Calculated properties

triclinic Cs<sub>12</sub>Zn<sub>5</sub>GeSe<sub>12</sub> (P1), (110) facet
functional: r2SCAN+rVV10
surface energy σ: 0.23 J m-2

K3Na3LiAl3Ge2O12 (P1), (111) surface
functional: r²SCAN
surface energy σ: 0.89 J m-2

tetragonal AlSF (P4<sub>2</sub>/mmc), (102) facet
functional: r²SCAN
surface energy σ: 0.84 J m-2

monoclinic Fe<sub>2</sub>Pd<sub>7</sub> (C2/m), (310) facet
functional: r²SCAN
surface energy σ: 1.55 J m-2

HfZr2Si4Se (I-4m2), (001) surface
functional: r²SCAN
surface energy σ: 0.28 J m-2

orthorhombic SrLaSnSbO<sub>7</sub> (Imma), (301) facet
functional: r²SCAN
remark: may be polar
surface energy σ: 1.46 J m-2

rhombohedral ordered K<sub>1.75</sub>Na<sub>0.25</sub>Sn<sub>2</sub>O<sub>3</sub> (R32), (10-11) facet
functional: r²SCAN
surface energy σ: 0.50 J m-2

CrNbO4 (Pbcn), (101) surface
functional: r²SCAN
surface energy σ: 1.26 J m-2

monoclinic ZnInSb<sub>2</sub>Se<sub>4</sub>S<sub>2</sub> (P2<sub>1</sub>/m), (001) facet
functional: r2SCAN+rVV10
surface energy σ: 0.14 J m-2

trigonal potassium tellurite (K<sub>2</sub>TeO<sub>3</sub>) (P-3), (0001) facet
functional: r2SCAN+rVV10
remark: may be polar
surface energy σ: 0.67 J m-2

Mg3BSb3 (P63/m), (10-10) surface
functional: r2SCAN+rVV10
remark: may be polar
surface energy σ: 0.64 J m-2

monoclinic dibarium trisilicate (Ba<sub>2</sub>Si<sub>3</sub>O<sub>8</sub>) (P2<sub>1</sub>), (100) facet
functional: r²SCAN
surface energy σ: 0.81 J m-2